Computed values

Al4CuCoRh2 (space group R-3m) by r2SCAN -> heat of formation -0.7 eV/atom
Ti3NbO8 (space group Cmmm) by PBEsol -> heat of formation -2.8 eV/atom
Cd2BaCs2Se4 (space group C2/m) by PET-OMat-S (machine-learned potential) -> heat of formation -1.2 eV/atom
Ni4Pt2Pd (space group C2/m) by HSE06 (remark: doubtful: it includes the strain energy of another functional's geometry) -> heat of formation -0.2 eV/atom
ZnZr4Hf (space group P4/mmm) by LAK (remark: doubtful: it includes the strain energy of another functional's geometry) -> heat of formation 0.0 eV/atom
TiNiPb (space group Cmcm) by PET-OMat-S (machine-learned potential) -> heat of formation -0.1 eV/atom
C3H7NO2Te (space group P212121) by r²SCAN+D3(BJ)-ATM -> heat of formation -0.4 eV/atom
CdZn2SeTe2 (space group P3m1) by HSE06 -> heat of formation -0.6 eV/atom
In4BPSb4 (space group R3m) by HSE06 -> heat of formation 0.2 eV/atom
NbTaPdTe6 (space group Cm) by r²SCAN+rVV10 -> heat of formation -0.4 eV/atom
Pb3Ti2SnO9 (space group Cm) by AM05 (remark: doubtful: it includes the strain energy of another functional's geometry) -> heat of formation -2.1 eV/atom
Sn2CdPbS4 (space group I4/mmm) by SCAN+rVV10 (remark: doubtful: it includes the strain energy of another functional's geometry) -> heat of formation -0.5 eV/atom
MoHfSe3Te (space group P3m1) by HSE06 (remark: doubtful: it includes the strain energy of another functional's geometry) -> heat of formation -0.8 eV/atom
Ta2AuCuAg4Te8 (space group I-4m2) by PBEsol -> heat of formation -0.2 eV/atom
ZnBa3Se4 (space group R-3c) by AM05 -> heat of formation -1.8 eV/atom
AlGa5YN7 (space group R3m) by SevenNet-l3i5 (machine-learned potential) -> heat of formation -0.3 eV/atom
HgCa3 (space group Cmcm) by PBEsol -> heat of formation -0.3 eV/atom; vs expt.: HgCa3 (Pnma): formation enthalpy = -118 kJ/mol (298 K, Knudsen effusion mass spectrometry)
PbZrBaO5 (space group C2/c) by r²SCAN+rVV10 (remark: doubtful: it includes the strain energy of another functional's geometry) -> heat of formation -2.6 eV/atom
Ta2LiNaO6 (space group R3), R3 site ordering, fraction of unlike pairs = 50% by r2SCAN -> heat of formation -2.8 eV/atom
SrGe2Te3 (space group P-3m1) by PET-OMat-S (machine-learned potential) -> heat of formation -0.6 eV/atom
UCoSb2 (space group P4/nmm) by PET-OMat-S (machine-learned potential) (remark: not the ground state) -> heat of formation -0.3 eV/atom
NiCoAs (space group F-43m) by PBEsol -> heat of formation -0.2 eV/atom
IrZrSi (space group Pnma) by HSE06 -> heat of formation -1.3 eV/atom
NbSn3N (space group Pm-3m) by PET-OMat-S (machine-learned potential) -> heat of formation 0.6 eV/atom